First-principles data

r2SCAN meta-GGA gives Ge on the Si site (3-fold site) in Ca2RuSi2 [C2/m, #12] (1 out of 12) a density of states within about 0.4 eV of the Fermi level of 0.493 states/eV per atom.
DD-RSH-CAM gives N substituting for O (site 3 of 3) in Gd2Ge2O7 [C2/m] (1 in 21) a calculated gap between filled and empty levels of 5.008 eV, a net spin moment of the cell of 43 μB and a largest spin moment on one atom of 6.981 μB.
r2SCAN meta-GGA predicts that the (101) surface of CaMg5Y4 [P4/mmm] (11.1 Å film) has a mean distance to the nearest neighbour of 3.276 Å, a distance between the film's outermost nuclei of 10.39 Å and a shortest distance between two atoms of 3.214 Å.
DFT (PBEsol) predicts that Nb on the Ta site in TaFeCo4 [F-43m, #216] (1 out of 4) has a substitution energy of 0.17 eV.
MACE-MPA-0 (machine-learned potential) gives Cr2Cu2SbS6 [C2/m] a volume of 21.3 Å³/atom.
HSE06 hybrid DFT gives C1b MnPtSn a density of states within about 0.4 eV of the Fermi level of 0.450 states/eV per atom, a spin polarisation near the Fermi level of -15.45 %, a shear modulus (Hill average) of 29.24 GPa, a Young's modulus (Hill average) of 80.39 GPa, an elastic constant C11 of 140.3 GPa and an elastic constant C12 of 90.03 GPa.
DFT (PBEsol) predicts that neutral H at an interstitial site in Cu2Cr3SbSe8 [R-3m, #166] (supercell size: 28 atoms) has a density of states within about 0.4 eV of the Fermi level of 0.282 states/eV per atom, a spin polarisation near the Fermi level of 31.49 %, a net spin moment of the cell of 16.14 μB and a largest spin moment on one atom of 2.728 μB.
SOGGA11 gives MoRu2Ni2 [Fmm2, #42] a volume of 13.3 Å³/atom.
WC gives the (110) surface of Mg3AuZn2 [P4/mmm] (4.7 Å film) (remark: doubtful) a density of states within about 0.2 eV of the Fermi level of 0.407 states/eV per atom.
DFT (PBEsol) gives Zr2Ti3Si4 [P21/c, #14] a lowest optical phonon at the zone centre (negative if imaginary) of 149.5 cm⁻¹.
DFT (PBEsol) predicts that the (110) surface of Ti3WRu2 [P4/mmm] (4.3 Å film) has a work function of 4.20 eV.
HSE06 hybrid DFT gives the (11-20) surface of PtPd2Ge4 [R-3m] (9.8 Å film) (remark: doubtful: it includes the strain energy of another functional's geometry) a surface energy of 0.97 J/m2.
r2SCAN meta-GGA predicts that the (100) surface plane of Hf4RhPd [Cmmm, #65] (slab thickness = 6.9 Å) has a density of states within about 0.2 eV of the Fermi level of 0.902 states/eV per atom.
HSE06 hybrid DFT predicts that Rb4Au2O [C2/m, #12] has a shortest distance between two atoms of 2.685 Å.
optB88-vdW predicts that a neutral missing Te atom (site 1 of 4) in Hf3TiSe4Te4 [P3m1, #156] (36-atom supercell, elemental reference states) (remark: doubtful: it includes the strain energy of another functional's geometry) has a defect formation energy of 1.77 eV.
r2SCAN meta-GGA predicts that F on the O site (site 3 of 4) in lanarkite-type Pb2MoO5 (1 out of 20) has a net spin moment of the cell of 1 μB.